DFT results

Yttrium replacing gallium in zinc-blende gallium phosphide (charge 0, atom: Ga with 4 P at 2.36 Å, 5.4 Å from the defect) was studied in DFT (r2SCAN), where its QTAIM atomic charge of Ga in the ground state equals 0.80 e and its Bader charge difference Δq of Ga (defective minus pristine crystal) equals 0.00 e.
Al(CH$_{3}$)$_{2}$Cl on the Al-terminated (110) surface of Al$_{3}$Ti precovered with 10.0 Cl/nm² (1.4 nm² cell) was studied in rev-vdW-DF2 (remark: this method missed its lab check on clean surfaces; the surface itself rearranges; the layer rearranges into a lower form than its reference; an adsorbed state may be short-lived; may include a further rebuilding of the surface), where its adsorption energy E$_{ads}$ (negative = bound) equals 2.38 eV.
The ligand transfer F* + AlCl(CH3)2 → CH3* + AlFCl(CH3), which hands CH3 to a top Al atom (originally bonded to 5 F) on α-AlF$_{3}$(01$\bar{1}$2) (CN = 5 site) (1.92 nm² cell) was studied in r2SCAN+rVV10 (remark: this method missed its lab check on barriers; a higher saddle may lie on the way; a lower path may exist; the saddle may be that of another motion), where its intrinsic activation energy (relative to the adsorbed reactant) equals 0.67 eV, its transition-state energy vs. reactants at infinite separation equals -1.53 eV and its reverse barrier height referenced to the adsorbed products equals 0.49 eV.
An O atom (bonded to 4 Zn; 3.47 Å from the defect) at an O vacancy (charge 0; the missing O was bonded to 3 Zn; nearest metals Zn at 1.5 Å, Zn at 1.7 Å, Zn at 1.7 Å, Zn at 2.9 Å and Zn at 3.2 Å) in amorphous ternary oxide containing indium and zinc in a mole ratio of 1 to 2 was studied in DFT (r2SCAN) (remark: not checked against measurements; a learned potential made the glass; with the core hole its sign may differ), where its initial-state ΔBE(O 1s) vs. the O mean in the defect-free film equals -0.14 eV and its initial-state O 1s core-level shift (CLS) from the same atom's binding energy in the pristine structure equals -0.04 eV.
Vacancy-mediated yttrium diffusion in NbC (niobium monocarbide) (space group No. 225) (on Nb's site, paired with a vacancy of Nb, rich limits set by the pure elements or spontaneous vacancies, ignoring other compounds) was studied in optB86b-vdW on r2SCAN geometries (remark: the same calculation in r2SCAN missed its lab check; diffusion in real samples may be far faster), where its activation energy for diffusion including vacancy formation in the niobium-rich limit equals 8.56 eV and its activation energy for diffusion including vacancy formation in the carbon-rich limit equals 8.44 eV.
initially clean Pd(100) after adsorption of 0.8 Cl atoms per nm² (1.21 nm² cell) was studied in r2SCAN+rVV10 (remark: its electronic state is in doubt; r2SCAN+rVV10's magnetism here may be an artefact), where its mean Bader charge of added Cl bonded to 4 Pd equals -0.43 e and its mean Cl-Pd bond length for added Cl bonded to 4 Pd equals 2.525 Å.
Within RPBE on r2SCAN geometries, a lithium interstitial in Pd$_{2}$Si (palladium silicide) (space group No. 189) (remark: not checked against measurements) is found to have a solution energy of Li relative to bulk Li of -0.39 eV.
Within DFT (r2SCAN), a fluorine interstitial complexed with substitutional tin in diamond cubic silicon (net spin 1 μB at charge 0 and 0 μB at charge -1, in a metastable form at charge 0) (remark: one charge is never the lowest (negative U); such barriers missed their lab check, and real ones can be far lower) is found to have a ΔE$_{b}$ for electron capture, q = 0 (classical, from potential energy curves along the configuration coordinate) of 0.52 eV.
Within PBEsol on r2SCAN geometries, cobalt replacing titanium in TiSi$_{2}$ (titanium disilicide) (space group No. 63) (rich limits set by the pure elements or spontaneous vacancies, ignoring other compounds) (remark: not checked against measurements) is found to have a solution energy of Co under Ti-rich conditions, relative to bulk Co of 2.37 eV and a solution energy of Co under Si-rich conditions, relative to bulk Co of 0.35 eV.
H elimination from adsorbed SiH$_{3}$Br to adsorbed SiH$_{2}$Br on Si-terminated ZrSi$_{2}$(021) (lattice axes c < a < b) was studied in rev-vdW-DF2 (remark: not checked against measurements), where its Δ$_{r}$E for separately adsorbed species equals -1.24 eV.
Within RPBE//r2SCAN+rVV10, the etch reaction MnCl2(s) + 2 Hacnac(g) → Mn(acnac)2(g) + 2 HCl(g) (acnac = 4-iminopent-2-en-2-olate) of MnCl$_{2}$ in its bulk form (space group R-3m) (remark: only r2SCAN+rVV10 has a lab check's verdict; a structure isn't fully relaxed; another spin state is close in energy) is found to have a ΔE$_{overall}$ per atom removed of 1.29 eV.
An O atom (bonded to 1 In and 3 Ga; 2.68 Å from the defect) at an O vacancy (charge 0; the missing O was bonded to 2 Ga; nearest metals Ga at 1.7 Å, Ga at 1.7 Å, Zn at 2.7 Å, Ga at 2.9 Å and Zn at 3.1 Å) in amorphous InGaZnO_x (In/Ga/Zn molar ratio 1/4/1) was studied in HSE06 on r2SCAN geometries (remark: such values missed their lab check; a learned potential made the glass), where its C_Q(¹⁷O) equals 3.71 MHz.
The reaction Hf* + 4 F* + 2 CH3COOH(g) → Hf vacancy + HfF2(CH3COO)2(g) + 2 HF(g) at a top Hf atom (originally bonded to 6 F; already out on the surface, 6.3 Å from its lattice site) on F-terminated m-HfO$_{2}$($\bar{1}$11) (18.3 F nm⁻²) (in a rebuilt form of the surface, 1.31 nm² cell) was studied in rev-vdW-DF2//r2SCAN+rVV10 (remark: r2SCAN+rVV10 missed its lab check on which materials etch; the surface has many rebuilt forms, and lower ones may exist; the surface is metastable, as it has a lower form), where its ΔE$_{overall}$ per atom removed equals 2.24 eV.
W in place of Ru at the RuAl(110) / TaN(0001) (WC-type, Ta-terminated) coincidence interface (one solute atom per 1.51 nm², matched at 6:10 surface cells, rotated by 24.7°, TaN strained by 1.6% and -0.5%) was studied in DFT (r2SCAN) (remark: not checked against measurements; an idealized interface, with no sites tried inside the TaN; the host has moments that may be an artifact; the conductor would break within itself first), where its surface segregation energy from a substitutional site in bulk RuAl to the TaN fracture surface (negative if favorable) equals 0.91 eV.
Within HSE06 on r2SCAN geometries, an O atom (bonded to 3 In and 1 Ga; 3.97 Å from the defect) at an O vacancy holding two H (charge 0; as two H on metals; the missing O was bonded to 2 In and 1 Ga; nearest metals Ga at 1.9 Å, In at 2.0 Å, In at 2.1 Å, In at 3.4 Å and In at 3.8 Å) in amorphous In-Ga oxide (In:Ga = 2:1) (remark: such values missed their lab check; a learned potential made the glass; the structure isn't a minimum in HSE06; includes a lasting rearrangement of the glass) is found to have a C_Q(¹⁷O) of 2.66 MHz.
Within transition-state theory on PBEsol, a single Ag atom adsorbed on Mo(100) (remark: the same calculation in r2SCAN+rVV10 missed its lab check on barriers; a lower route may have been missed) is found to have a single-path hopping rate in the second most favourable direction at 25 °C of 2500 s⁻¹, a single-path hopping rate in the second most favourable direction at 100 °C of 150000 s⁻¹, a single-path hopping rate in the second most favourable direction at 250 °C of 1.7e+07 s⁻¹ and a single-path hopping rate in the second most favourable direction at 400 °C of 2.3e+08 s⁻¹.